According to HSEsol, BaPo (barium polonide) (space group Fm3̄m) has an atomic volume of 45 Å³/atom.
According to DFT-r2SCAN, MgPo (space group P63mc) has a magnetization M of 0.0 μ_B/atom.
At the DFT-r2SCAN level, SrLaCrTaO₆ (space group P2₁) shows a ρ_calc of 6.99 g/cm^3, an energy above the convex hull of competing phases of 80 meV per atom and a cohesive energy (E_coh) of 6.56 eV atom⁻¹.
According to DFT-HSE06, alpha-GeTe (space group R3m) has a calculated minimum direct band gap of 1.09 eV.